Calculated properties

Task: estimate the r²SCAN result for Ti₄WCo₃ (P4/mmm).
Answer: theoretical energy band gap 0.0 eV